Computed values

Sc5RhAg4 intermetallic (P4/mmm, no. 123); PET-OMAD-S (machine-learned potential); isotropic shear modulus μ (Hill approximation): 33.05 GPa; Hill-averaged Young's modulus: 88.72 GPa; elastic stiffness constant C11: 118.5 GPa; elastic stiffness constant C12: 82.70 GPa; elastic stiffness constant C13: 81.24 GPa; elastic stiffness constant C33: 115.4 GPa
As2 Ga1 In4 P3 (Imm2, no. 44); PET-OMat-S (machine-learned potential); isotropic shear modulus μ (Hill approximation): 30.89 GPa; Hill-averaged Young's modulus: 78.29 GPa; isotropic Poisson ratio (VRH): 0.267; Vickers hardness (empirical model): 4.665 GPa; polycrystalline longitudinal elastic wave velocity vl: 4.472 km/s; vt (polycrystal): 2.521 km/s
LaPdIn4Ga2 intermetallic (P4/mmm, no. 123); SevenNet-0 (machine-learned potential); isotropic shear modulus μ (Hill approximation): 10.30 GPa; Hill-averaged Young's modulus: 29.27 GPa; elastic stiffness constant C11: 75.74 GPa; elastic stiffness constant C12: 51.61 GPa; elastic stiffness constant C13: 55.84 GPa; elastic stiffness constant C33: 76.44 GPa
Fe3Co2Ni intermetallic (P-3m1, no. 164); MACE-MPA-0 (machine-learned potential); isotropic shear modulus μ (Hill approximation): 77.85 GPa; Hill-averaged Young's modulus: 205.6 GPa; elastic stiffness constant C11: 337.4 GPa; elastic stiffness constant C12: 134.2 GPa; elastic stiffness constant C13: 99.50 GPa; elastic stiffness constant C33: 377.6 GPa
NaLaRuH6 (F-43m); SevenNet-0 (machine-learned potential); isotropic shear modulus μ (Hill approximation): 18.36 GPa; Hill-averaged Young's modulus: 48.67 GPa; elastic stiffness constant C11: 68.88 GPa; elastic stiffness constant C12: 35.16 GPa; elastic stiffness constant C44: 19.44 GPa; isotropic Poisson ratio (VRH): 0.325
LuRu intermetallic (Pm-3m, no. 221); PET-OMat-S (machine-learned potential); isotropic shear modulus μ (Hill approximation): 44.37 GPa; Hill-averaged Young's modulus: 118.9 GPa; elastic stiffness constant C11: 205.9 GPa; elastic stiffness constant C12: 82.03 GPa; elastic stiffness constant C44: 35.41 GPa; isotropic Poisson ratio (VRH): 0.339
LaPt intermetallic (P6_3/mmc, no. 194); PET-OMat-S (machine-learned potential); isotropic shear modulus μ (Hill approximation): 26.00 GPa; Hill-averaged Young's modulus: 70.46 GPa; elastic stiffness constant C11: 112.0 GPa; elastic stiffness constant C12: 68.77 GPa; elastic stiffness constant C13: 61.41 GPa; elastic stiffness constant C33: 123.0 GPa
Ta3Mo5 intermetallic (P4/mmm, no. 123); PET-OMAD-S (machine-learned potential); isotropic shear modulus μ (Hill approximation): 80.48 GPa; Hill-averaged Young's modulus: 216.2 GPa; elastic stiffness constant C11: 378.2 GPa; elastic stiffness constant C12: 159.2 GPa; elastic stiffness constant C13: 157.1 GPa; elastic stiffness constant C33: 368.7 GPa
MnNi2Ga3 intermetallic (P4/mmm, no. 123), at the lattice parameters of MnNi2Al3; MACE-MPA-0 (machine-learned potential); isotropic shear modulus μ (Hill approximation): 40.31 GPa; Hill-averaged Young's modulus: 111.2 GPa; elastic stiffness constant C11: 198.7 GPa; elastic stiffness constant C12: 127.4 GPa; elastic stiffness constant C13: 149.7 GPa; elastic stiffness constant C33: 150.4 GPa
Mo4Ru3Co (I4/mmm); SevenNet-0 (machine-learned potential); isotropic shear modulus μ (Hill approximation): 26.03 GPa; Hill-averaged Young's modulus: 75.49 GPa; elastic stiffness constant C11: 273.4 GPa; elastic stiffness constant C12: 240.4 GPa; elastic stiffness constant C13: 244.6 GPa; elastic stiffness constant C33: 272.1 GPa
LiIn2GaI4 (P2/m); GGA-PBEsol; isotropic shear modulus μ (Hill approximation): 8.77 GPa; Hill-averaged Young's modulus: 22.86 GPa; isotropic Poisson ratio (VRH): 0.303; polycrystalline longitudinal elastic wave velocity vl: 2.512 km/s; vt (polycrystal): 1.336 km/s
Al5 As5 In1 P1 (Pmm2, no. 25); SevenNet-l3i5+D3(BJ) (machine-learned potential); isotropic shear modulus μ (Hill approximation): 30.09 GPa; Hill-averaged Young's modulus: 79.01 GPa; isotropic Poisson ratio (VRH): 0.313; Vickers hardness (empirical model): 4.543 GPa; polycrystalline longitudinal elastic wave velocity vl: 5.327 km/s; vt (polycrystal): 2.780 km/s
Zn2Sn2HgTe5 (zinc tin mercury telluride) (P1, no. 1); PET-OMAD-S (machine-learned potential); isotropic shear modulus μ (Hill approximation): 12.33 GPa; Hill-averaged Young's modulus: 31.83 GPa; isotropic Poisson ratio (VRH): 0.290; polycrystalline longitudinal elastic wave velocity vl: 2.505 km/s; vt (polycrystal): 1.362 km/s; elastic-constant Debye temperature TD: 145.4 K
CoIr2Zn (P4mm); DFT-LDA (remark: doubtful); isotropic shear modulus μ (Hill approximation): 135.1 GPa; Hill-averaged Young's modulus: 347.3 GPa; elastic stiffness constant C11: 527.6 GPa; elastic stiffness constant C12: 121.8 GPa; elastic stiffness constant C13: 215.5 GPa; elastic stiffness constant C33: 307.9 GPa
Sr2PbSb2 (strontium lead antimonide) (Cmc2_1, no. 36); r2SCAN meta-GGA; isotropic shear modulus μ (Hill approximation): 14.08 GPa; Hill-averaged Young's modulus: 36.86 GPa; isotropic Poisson ratio (VRH): 0.309; polycrystalline longitudinal elastic wave velocity vl: 2.962 km/s; vt (polycrystal): 1.557 km/s
B2 In1 N4 Sc1 (I-42m, no. 121), at the lattice parameters of InGaB2N4; MACE-MPA-0 (machine-learned potential); isotropic shear modulus μ (Hill approximation): 49.26 GPa; Hill-averaged Young's modulus: 138.9 GPa; elastic stiffness constant C11: 335.7 GPa; elastic stiffness constant C12: 213.4 GPa; elastic stiffness constant C13: 206.6 GPa; elastic stiffness constant C33: 402.6 GPa
Hf2ZnC (hafnium zinc carbide) (Cmcm, no. 63); PET-OMAD-S (machine-learned potential); isotropic shear modulus μ (Hill approximation): 82.69 GPa; Hill-averaged Young's modulus: 206.5 GPa; isotropic Poisson ratio (VRH): 0.249; polycrystalline longitudinal elastic wave velocity vl: 4.581 km/s; vt (polycrystal): 2.650 km/s; elastic-constant Debye temperature TD: 352.6 K
Ni5InP (nickel indium phosphide) (P4/mmm, no. 123); SevenNet-l3i5 (machine-learned potential); isotropic shear modulus μ (Hill approximation): 54.13 GPa; Hill-averaged Young's modulus: 146.6 GPa; elastic stiffness constant C11: 228.2 GPa; elastic stiffness constant C12: 140.9 GPa; elastic stiffness constant C13: 132.7 GPa; elastic stiffness constant C33: 234.0 GPa
RbTaBr6 (R-3m); PET-MAD-S 1.6 (machine-learned potential); isotropic shear modulus μ (Hill approximation): 3.54 GPa; Hill-averaged Young's modulus: 9.66 GPa; elastic stiffness constant C11: 13.37 GPa; elastic stiffness constant C12: 10.92 GPa; elastic stiffness constant C13: 7.88 GPa; elastic stiffness constant C33: 29.46 GPa
Zr5In intermetallic (Cmmm, no. 65); MACE-MPA-0 (machine-learned potential); isotropic shear modulus μ (Hill approximation): 32.67 GPa; Hill-averaged Young's modulus: 87.58 GPa; isotropic Poisson ratio (VRH): 0.341; polycrystalline longitudinal elastic wave velocity vl: 4.395 km/s; vt (polycrystal): 2.162 km/s; elastic-constant Debye temperature TD: 255.6 K
CoCuAl2 intermetallic (Cmme, no. 67); PET-OMat-S (machine-learned potential); isotropic shear modulus μ (Hill approximation): 75.18 GPa; Hill-averaged Young's modulus: 191.9 GPa; isotropic Poisson ratio (VRH): 0.276; polycrystalline longitudinal elastic wave velocity vl: 6.445 km/s; vt (polycrystal): 3.585 km/s; elastic-constant Debye temperature TD: 511.9 K
U2RuC2 (uranium ruthenium carbide) (I4/mmm, no. 139); r2SCAN meta-GGA (remark: doubtful); isotropic shear modulus μ (Hill approximation): 41.99 GPa; Hill-averaged Young's modulus: 116.9 GPa; elastic stiffness constant C11: 242.2 GPa; elastic stiffness constant C12: 186.3 GPa; elastic stiffness constant C13: 97.00 GPa; elastic stiffness constant C33: 378.5 GPa
Fe3Rh2PdNi6 (Pmm2); MACE-MPA-0 (machine-learned potential); isotropic shear modulus μ (Hill approximation): 93.75 GPa; Hill-averaged Young's modulus: 242.9 GPa; isotropic Poisson ratio (VRH): 0.296; polycrystalline longitudinal elastic wave velocity vl: 5.871 km/s; vt (polycrystal): 3.162 km/s; elastic-constant Debye temperature TD: 455.5 K
Ti3MoCo2 (P-3m1); PET-OMat-S (machine-learned potential); isotropic shear modulus μ (Hill approximation): 72.08 GPa; Hill-averaged Young's modulus: 189.5 GPa; elastic stiffness constant C11: 260.0 GPa; elastic stiffness constant C12: 119.6 GPa; elastic stiffness constant C13: 130.5 GPa; elastic stiffness constant C33: 251.3 GPa